CCSD(T)//ωB97X-D3(BJ) gives the gas-phase dissociative ionization e⁻ + SnH2(NMe3) → SnH2 + NMe3⁺ + 2 e⁻ (remark: not checked against measurements) a thermochemical threshold energy at 0 K of 8.91 eV. ωB97M-V//ωB97X-D3(BJ) gives the gas-phase dissociative ionization e⁻ + Si2H5(NiPr2) → SiH3SiH2NCH(CH3)2⁺ (rearranged) + iPr + 2 e⁻ (parent molecule: (diisopropylamino)disilane) (remark: not checked against measurements) a thermochemical threshold energy at 0 K of 7.99 eV.